DFT results

Q: What does r2SCAN give for K$_2$HgO$_2$ (space group I4/mmm, #139)?
A: The modulus of rigidity (G) is 16 GPa and the modulus of elasticity is 41 GPa.

Task: estimate the r2SCAN result for orthorhombic Ba2SiO4 (space group Pnma).
Answer: modulus of rigidity (G) 37.6 GPa and modulus of elasticity 97.6 GPa